Calculated properties

With r2SCAN, we obtain for ordered Ga0.6Al0.4As(100) surface [No. 119] (slab thickness = 6.0 Å) an ionization energy of 5.40 eV.
With HSE06, we obtain for Cs2Po5(001) surface [No. 12] (slab thickness = 10.6 Å) an ionization energy of 3.50 eV.
With mBEEF, we obtain for the (010) surface of Cd2HgS2Se [Imm2] (8.4 Å film) an ionization energy of 5.94 eV.
With r2SCAN, we obtain for ordered Mg0.5Zn0.5SiO3(001) surface [No. 15] (slab thickness = 7.4 Å) an ionization energy of 6.54 eV.
Calculations on an atomically thin sheet of SbS2 [No. 12] (layer count 2) with HLE16 (remark: doubtful) yield an ionization energy of 6.69 eV.
With PBEsol, we obtain for the (010) surface of RbKC2 [Pnma] (8.6 Å film) an ionization energy of 3.53 eV.
With HISS, we obtain for an atomically thin sheet of orange mercury diiodide [No. 141] (layer count 2) an ionization energy of 7.21 eV.
Calculations on an atomically thin sheet of SnB2O3F2 [No. 157] (layer count 2) with HSE06 (remark: doubtful) yield an ionization energy of 11.47 eV.
Calculations on SnIn2SrO6(11-20) surface [No. 148] (slab thickness = 11.1 Å) with LDA yield an ionization energy of 6.86 eV.
Calculations on the (100) surface of CdZn4Se4Te [I-4m2] (8.2 Å film) with PBEsol yield an ionization energy of 5.40 eV.
With r2SCAN+rVV10, we obtain for BiCoRbCl6(11-20) surface [No. 149] (slab thickness = 6.7 Å) an ionization energy of 6.56 eV.
With HSE06, we obtain for InHg2RbTe4(010) surface [No. 23] (slab thickness = 13.2 Å) an ionization energy of 6.01 eV.
Calculations on an atomically thin sheet of ordered In0.5Ga0.5S0.5Te0.5 [No. 160] (layer count 3) with r2SCAN+D3(BJ)-ATM+SOC (remark: doubtful) yield an ionization energy of 6.04 eV.
With r2SCAN, we obtain for ordered In0.5Ga1.5NAs(11-20) surface [No. 156] (slab thickness = 3.6 Å) an ionization energy of 5.56 eV.
Calculations on an atomically thin sheet of tungsten(IV) telluride [No. 187] (layer count 3) with rVV10 (remark: doubtful) yield an ionization energy of 4.84 eV.
Calculations on an atomically thin sheet of ScSeCl [No. 59] (layer count 1) with r2SCAN yield an ionization energy of 6.33 eV.